We ran r2SCAN meta-GGA on CsWBr6 in No. 166 (+4.5% (0001) biaxial strain, out-of-plane dimension fixed) and found that its mean distance to the nearest neighbour is 2.657 Å, its shortest distance from W to its first shell of neighbours is 2.497 Å and its longest distance from W to its first shell of neighbours is 2.497 Å.
When VRuPtPd in No. 47 (cell parameters taken from TaRuPtPd) is calculated with r2SCAN meta-GGA, the mean distance to the nearest neighbour is 2.724 Å and the mean distance from the V site to its 12 nearest neighbours is 2.770 Å.
We ran DFT (PBEsol) on LaNi2Si2 in No. 139 (cell parameters taken from ScNi2Si2) and found that its mean distance to the nearest neighbour is 2.364 Å and its mean distance from the La site to its 16 nearest neighbours is 2.983 Å.
When Sr2ZnO3 in No. 71 (cell parameters taken from Ca2ZnO3) is calculated with HSE06 hybrid DFT, the mean distance to the nearest neighbour is 2.223 Å and the mean distance from the Sr site to its 6 nearest neighbours is 2.387 Å.
We ran r2SCAN meta-GGA on Ta2CO in No. 123 (cell parameters taken from Zr2CO) and found that its mean distance to the nearest neighbour is 2.315 Å and its mean distance from the Ta site to its 6 nearest neighbours is 2.321 Å.
When CaBiS2Br in C2/m (+3% biaxial strain in the (010) plane, other dimensions held) is calculated with r2SCAN meta-GGA, the mean distance to the nearest neighbour is 2.719 Å, the shortest distance from Br to its first shell of neighbours is 2.869 Å and the longest distance from Br to its first shell of neighbours is 2.869 Å.
We ran r2SCAN meta-GGA on LuAlO3 in No. 11 (cell parameters taken from ScAlO3) and found that its mean distance to the nearest neighbour is 1.833 Å and its mean distance from the Lu site to its 6 nearest neighbours is 2.177 Å.
We ran r2SCAN meta-GGA on RbYSe2 in No. 160 (cell parameters taken from KYSe2) and found that its mean distance to the nearest neighbour is 2.980 Å and its mean distance from the Rb site to its 6 nearest neighbours is 3.357 Å.
We ran HSE06 hybrid DFT on ordered Mg0.25Hg0.25Zn0.5Se in No. 115 (-4.5% (001) biaxial strain, out-of-plane dimension fixed) and found that its mean distance to the nearest neighbour is 2.440 Å, its shortest distance from Mg to its first shell of neighbours is 2.490 Å and its longest distance from Mg to its first shell of neighbours is 2.490 Å.
We ran r2SCAN meta-GGA on Mn2P in No. 129 (cell parameters taken from Mn2As) and found that its mean distance to the nearest neighbour is 2.561 Å and its mean distance from the P site to its 9 nearest neighbours is 2.638 Å.
When B4 MgSe (+2.25% [1-100] uniaxial strain, lateral dimensions fixed) is calculated with r2SCAN meta-GGA, the mean distance to the nearest neighbour is 2.589 Å, the shortest distance from Mg to its first shell of neighbours is 2.589 Å and the longest distance from Mg to its first shell of neighbours is 2.597 Å.
We ran r2SCAN meta-GGA on Pb2ZnSnTe4 in R-3m (on the lattice of Pb2CdSnTe4) and found that its mean distance to the nearest neighbour is 3.147 Å and its mean distance from the Zn site to its 6 nearest neighbours is 3.013 Å.
We ran HSE06 hybrid DFT on ordered Cu2ZnSi0.5Ge0.5S4 in No. 6 (cell parameters taken from Cu4Cd2SiGeS8) and found that its mean distance to the nearest neighbour is 2.268 Å and its mean distance from the Zn site to its 4 nearest neighbours is 2.421 Å.
We ran r²SCAN+rVV10 on 2H-MoTe2 (+2% (0001) biaxial strain, out-of-plane dimension fixed) and found that its mean distance to the nearest neighbour is 2.740 Å, its shortest distance from Mo to its first shell of neighbours is 2.740 Å and its longest distance from Mo to its first shell of neighbours is 2.740 Å.
We ran r2SCAN meta-GGA on NiAs-type NbS (+3% (10-10) biaxial strain, out-of-plane dimension fixed) and found that its mean distance to the nearest neighbour is 2.573 Å, its shortest distance from Nb to its first shell of neighbours is 2.573 Å and its longest distance from Nb to its first shell of neighbours is 2.581 Å.
We ran r2SCAN meta-GGA on Rb4KH5 in R-3m (on the lattice of Cs4KH5) and found that its mean distance to the nearest neighbour is 3.109 Å and its mean distance from the Rb site to its 6 nearest neighbours is 3.135 Å.
We ran r2SCAN meta-GGA on InSe in No. 58 (cell parameters taken from InS) and found that its mean distance to the nearest neighbour is 2.599 Å and its mean distance from the Se site to its 3 nearest neighbours is 2.640 Å.
When Ir2CuAl in P4mm (on the lattice of Ag2CuAl) is calculated with r2SCAN meta-GGA, the mean distance to the nearest neighbour is 2.637 Å and the mean distance from the Ir site to its 13 nearest neighbours is 2.865 Å.
When AgInGa2 in Pmm2 (on the lattice of AgInSn2) is calculated with r2SCAN meta-GGA, the mean distance to the nearest neighbour is 2.967 Å and the mean distance from the Ga site to its first shell of neighbours is 3.292 Å.
We ran r2SCAN meta-GGA on Ti4Fe in No. 87 (+1.6% (001) biaxial strain, out-of-plane dimension fixed) and found that its mean distance to the nearest neighbour is 2.569 Å, its shortest distance from Ti to its first shell of neighbours is 2.569 Å and its longest distance from Ti to its first shell of neighbours is 3.000 Å.
When Ru5Ni in P4/mmm (on the lattice of Fe5Ni) is calculated with r2SCAN meta-GGA, the mean distance to the nearest neighbour is 2.473 Å and the mean distance from the Ru site to its 12 nearest neighbours is 2.564 Å.
When BaHfSb2 in No. 166 (cell parameters taken from BaHfAs2) is calculated with r2SCAN meta-GGA, the mean distance to the nearest neighbour is 2.907 Å and the mean distance from the Sb site to its 3 nearest neighbours is 2.811 Å.
We ran r2SCAN meta-GGA on ordered PbSi0.5Ge1.5 in No. 44 (cell parameters taken from Sn2SiGe3) and found that its mean distance to the nearest neighbour is 2.504 Å and its mean distance from the Pb site to its 4 nearest neighbours is 2.744 Å.
We ran r2SCAN meta-GGA on ordered Ga0.4Al0.6P in No. 119 (cell parameters taken from Ga2Al3As5) and found that its mean distance to the nearest neighbour is 2.456 Å and its mean distance from the P site to its 4 nearest neighbours is 2.457 Å.
When MgS in No. 59 (cell parameters taken from MgSe) is calculated with r2SCAN meta-GGA, the mean distance to the nearest neighbour is 2.534 Å and the mean distance from the S site to its 4 nearest neighbours is 2.553 Å.
We ran r2SCAN meta-GGA on ordered CdGe0.5Si0.5P2 in No. 82 (cell parameters taken from Cd2GeSiAs4) and found that its mean distance to the nearest neighbour is 2.432 Å and its mean distance from the P site to its 4 nearest neighbours is 2.530 Å.
When Ni3In in P63/mmc (+4.5% biaxial strain in the (11-20) plane, other dimensions held) is calculated with r2SCAN meta-GGA, the mean distance to the nearest neighbour is 2.533 Å, the shortest distance from Ni to its first shell of neighbours is 2.493 Å and the longest distance from Ni to its first shell of neighbours is 2.975 Å.
When Sn6Se5Te in No. 12 (cell parameters taken from Pb6Se5Te) is calculated with r2SCAN meta-GGA, the mean distance to the nearest neighbour is 2.947 Å and the mean distance from the Sn site to its 6 nearest neighbours is 3.123 Å.
We ran r2SCAN meta-GGA on InAl5P4As2 in No. 156 (cell parameters taken from InAl5P4Sb2) and found that its mean distance to the nearest neighbour is 2.476 Å and its mean distance from the As site to its 4 nearest neighbours is 2.545 Å.
We ran r2SCAN meta-GGA on Ga3PSb2 in No. 156 (cell parameters taken from Ga3PAs2) and found that its mean distance to the nearest neighbour is 2.376 Å and its mean distance from the Sb site to its 4 nearest neighbours is 2.474 Å.
When Na2CdSTe in No. 156 (strained +1.12% in shear between [1-100] and [0001]) is calculated with HSE06 hybrid DFT, the mean distance to the nearest neighbour is 2.738 Å, the shortest distance from S to its first shell of neighbours is 2.540 Å and the longest distance from S to its first shell of neighbours is 3.034 Å.
When ordered Zr2.5Ti0.5Sn in No. 139 (strained +4.5% in shear between [001] and [110]) is calculated with r2SCAN meta-GGA, the mean distance to the nearest neighbour is 3.061 Å, the shortest distance from Zr to its first shell of neighbours is 3.061 Å and the longest distance from Zr to its first shell of neighbours is 3.202 Å.